compound & method & remark & forward barrier from the local minimum just before the transition state [eV] & reverse barrier from the local minimum just after the transition state [eV] \\
\hline
the reaction CH3N(CH3)CH2CHN(CH3)CH3* → CH3N(CH3)CH2CHN(CH2)CH3* + H* on NiSi2(111) & non-spin-polarized r²SCAN+rVV10//rev-vdW-DF2 & the same calculation in rev-vdW-DF2 missed its lab check; these minima needn't be the lowest & 1.087 & 0.165 \\
reaction H2* + Cl* → HCl* + H* on Mo3Si(110) & non-spin-polarized r²SCAN+rVV10//rev-vdW-DF2 in VASP & the same calculation in rev-vdW-DF2 missed its lab check; these minima needn't be the lowest & 1.041 & 0.060 \\